intermetallic TiMo3 (space group No. 123) | OFR2 | mean density of states in a window of roughly ±0.2 eV centred on E_F 0.789 states/eV per atom | mean carrier speed at the Fermi energy 5.505 10⁵ m/s | ΔE relative to Immm 38.44 meV atom⁻¹
potassium lead thallium bromide (KPbTlBr6) (space group No. 149) | GGA-PBEsol | incompressibility 11 GPa
Ni3In2Ge (space group P6/mmm), on the lattice of Ni3In2Sn | SCAN+rVV10 | mean density of states in a window of roughly ±0.2 eV centred on E_F 0.444 states/eV per atom | spin polarization around the Fermi energy 1.72 % | maximum atom-resolved spin moment 0.216 Bohr magnetons
barium platinum oxide (Ba3PtO4) (space group No. 139) | GAM | m_e* 0.86 mₑ
intermetallic Ir2PtNi (space group No. 119), -0.75% biaxial strain in the (001) plane | GGA-PBEsol | lowest zone-centre optic mode frequency (negative when imaginary) 141.6 cm⁻¹
intermetallic Pd2PtAu (space group No. 123) | HSE06 | elastic tensor component C44 68.63 GPa
barium copper oxide (BaCuO4) (space group No. 2) | GGA-PBEsol | G_VRH 19.11 GPa | E_VRH 51.26 GPa | Poisson's ratio (Hill) 0.342 | longitudinal acoustic velocity (polycrystalline average) 3.912 km s⁻¹ | polycrystalline shear wave velocity 1.919 km s⁻¹ | elastic Debye temperature θ_D 265.4 K
L12 NiPt3 | GGA-PBEsol | formation energy -0.06 eV atom⁻¹
yttrium indium oxide (YInO3) (space group No. 33) | AM05 | hole eff. mass (directional harmonic avg.) 1.428 mₑ
In2C3N6 (space group No. 155) | HSE06 | elastic Debye temperature θ_D 380.8 K
niobium molybdenum sulfide (Nb3MoS8) (space group No. 160), -3% biaxial strain in the (0001) plane | r2SCAN+D3(BJ) | lowest zone-centre optic mode frequency (negative when imaginary) 106.9 cm⁻¹
Sc2O2Se (space group P-3m1), -2% uniaxial strain along [0001] | rVV10 | calculated smallest valence-to-conduction band gap at the same k-point 2.064 eV